reaction Rh(EtCp)* + O* → Rh* + cyclo[C(CH2CH3)(O)CHCHCHCH]* on Rh(211) by r²SCAN+rVV10//rev-vdW-DF2 (remark: the same calculation in rev-vdW-DF2 missed its lab check; the saddle is only one stage's, and another may be higher; DFT didn't follow the whole path; the slab's lower magnetic state isn't used) → activation barrier from the separately adsorbed reactants 2.18 eV
reaction Ru(Me-amd)2* + O* → Ru(CH3NC(CH2)NCH3)(Me-amd)* + OH* on Ru(10-11), Me-amd: N,N'-dimethylacetamidinate by RPBE//rev-vdW-DF2 (remark: a lower path, on which other bonds change too, may exist) → activation barrier from the separately adsorbed reactants 1.45 eV
surface reaction Al(CH3)3I(ads) + MoO2I(ads) → Al(CH3)2I(ads) + MoO2(CH3)I(ads) on Mo(321) by optB88-vdW//rev-vdW-DF2 (remark: the same calculation in rev-vdW-DF2 missed its lab check; only an estimate, as no saddle converged; further bonds break past the saddle) → activation barrier from the separately adsorbed reactants 1.23 eV
reaction Ir(MeCp)(chd)* + O* → Ir(cyclo[C(CH2)CHCHCHCH])(chd)* + OH* on Ir(111), chd: 1,3-cyclohexadiene by rev-vdW-DF2 (remark: this method missed its lab check) → activation barrier from the separately adsorbed reactants 0.97 eV
the reaction Al(CH3)2ClF* + TiF3* → Ti(CH3)F3* + Al(CH3)ClF* on Al-terminated γ-TiAl(110) by optB88-vdW//rev-vdW-DF2 (remark: the same calculation in rev-vdW-DF2 missed its lab check; the saddle is only one stage's, and another may be higher; the barrier may be too low, as DFT didn't follow the whole path; DFT didn't follow the whole path) → activation barrier from the separately adsorbed reactants 0.62 eV
*WO2Cl2 + *Zn → *WO2Cl + *ZnCl on W(110) by RPBE//rev-vdW-DF2 (remark: a pose with a barely broken bond is lower; only an estimate, as no saddle converged) → activation barrier from the separately adsorbed reactants 0.09 eV
*NH3 + *O → *NH2 + *OH on Cu(111) by rev-vdW-DF2 (remark: this method missed its lab check; a lower minimum lies just before the saddle) → activation barrier from the separately adsorbed reactants 0.52 eV
RuHF4* + H* → RuF4* + H2* on Al-terminated RuAl(100) by r²SCAN+rVV10//rev-vdW-DF2 (remark: the same calculation in rev-vdW-DF2 missed its lab check) → activation barrier from the separately adsorbed reactants 1.65 eV